La2PS (space group P4/mmm); r²SCAN+rVV10; unscreened plasma energy of free electrons 4.30 eV; lowest plasmon 1.50 eV; width of clear window above plasmon 0.14 eV; sunlight absorbed by an opaque piece 58 %; daylight through a 10 nm film 65 %; width of hyperbolic range 0.00 eV